Computed values

Within DFT (r2SCAN), S at the Σ9 (221)[1-10] symmetric tilt grain boundary in fcc Ir (one solute atom per 0.89 nm²) (remark: not checked against measurements) is found to have a segregation energy to the free surface, referenced to a substitutional solute in bulk Ir, without solute migration to another surface site after cleavage (negative favours segregation) of -3.88 eV.